## Ca4Ir6O19 [I23]
r²SCAN results
quadrupole coupling size (Ir): 239 MHz
highest NQR line (Ir): 120 MHz

## Bi2Se3 on In2Se3-oct
r²SCAN+rVV10 with HSE06 band edges results
remark: this method failed a lab check: barrier for holes
hole barrier from the lower sheet into the upper: -0.514 eV

## CdZr4(PO4)6 [R-3], at 300 K
r²SCAN results
median free path (heat carriers): 4.4 nm

## NaMgHgF5 [C2/c]
r²SCAN results
field gradient Vzz (Hg): 41.7 ×10²¹ V/m²
field gradient's asymmetry (Hg): 0.02
quadrupole coupling size (Hg): 390 MHz
highest NQR line (Hg): 195 MHz

## Li8IrO6 [R-3]
r²SCAN results
sizes of spin moments (with spin-orbit coupling, Ir): 0.03 μB

## SrCa2O3 [P-3m1], Ca_i defect, at the defect's most favorable μ limit
r²SCAN with HSE06 band edges results
remark: further charges may be stable
formation energy with Fermi level in mid gap: 2.82 eV

## SrYAgTe2Se [Cmcm]
HSE06 + SOC results
undoped conductivity over relaxation time (600 K): 5.8e-06 ×10¹⁸ per Ω m s

## Li7AuN2 [Cmmm]
r²SCAN results
field gradient Vzz (Au): 4.56 ×10²¹ V/m²
field gradient's asymmetry (Au): 0.86
quadrupole coupling size (Au): 60.3 MHz
highest NQR line (Au): 33.7 MHz

## LaBiOS2 [P4/nmm]
HSE06 + SOC results
undoped Seebeck coefficient (a, 300 K): -272 μV/K

## Bi2ZnZrO6 [R3], Nb_Zr defect, at the defect's most favorable μ limit
r²SCAN with HSE06 band edges results
formation energy with Fermi level at valence band top (charge +1): -2.59 eV

## BaLaIr4Ge4 [P4/mmm]
r²SCAN results
field gradient Vzz (Ir): 0.75 ×10²¹ V/m²
field gradient's asymmetry (Ir): 0.39
quadrupole coupling size (Ir): 14.8 MHz
highest NQR line (Ir): 7.57 MHz

## 1L BiOBr supported on Ga(010)
r²SCAN+rVV10 with HSE06 band edges results
remark: this method failed a lab check: a barrier's change between two contacts, against spectra
electron barrier: -0.333 eV